Simulation summary

Task: estimate the HSE06 result for gallium at the aluminum position adjacent to carbon at the oxygen position in alpha-Al2O3 (R-3c) (charge 0, spin 1, about C1 symmetry, nucleus: O with 4 Al at 1.85 to 2.05 Å, 2.59 Å from the atom with the most spin).
Answer: Np↑ − Np↓ in the atom's PAW sphere 0.041 electrons

Task: estimate the HSE06 result for an aluminum-site vacancy adjacent to zinc at the aluminum position in AlN (charge 0, spin 1, about Cs symmetry, nucleus: N with 3 Al at 1.88 to 1.90 Å, 3.55 Å from the atom with the most spin, mean of 2 alike) (remark: the ground state is unsure; may be spin-contaminated).
Answer: Np↑ − Np↓ in the atom's PAW sphere 0.522 electrons

Q: What does HSE06 give for fluorine at the oxygen position adjacent to carbon at the oxygen position in ferroelectric orthorhombic HfO2 (charge +2, spin 1/2, on the O site with 3 Hf at a mean 2.10 Å and the O site with 3 Hf at a mean 2.10 Å, about C1 symmetry, nucleus: O with 1 C at 1.43 Å and 2 Hf at 2.06 to 2.19 Å, 1.43 Å from the atom with the most spin) (remark: the electron may be partly the host's own)?
A: The Np↑ − Np↓ in the atom's PAW sphere is 0.101 electrons.

Task: estimate the HSE06 result for vanadium at the zirconium position in baddeleyite (ZrO2) (charge +2, spin 1/2, about C1 symmetry, nucleus: O with 1 V at 1.85 Å and 3 Zr at 2.32 to 2.89 Å, 2.42 Å from the atom with the most spin) (remark: a lower, rearranged state exists).
Answer: Np↑ − Np↓ in the atom's PAW sphere 0.103 electrons